First-principles data

Sr$_3$SnHfTiO$_9$ (Amm2) by GGA-PBEsol (remark: doubtful: the cell and its end members may not have kept one structure) => energy of mixing from Sr3SnTi2O9 and Sr3SnHf2O9 in the Cmmm structure 2.164 meV/atom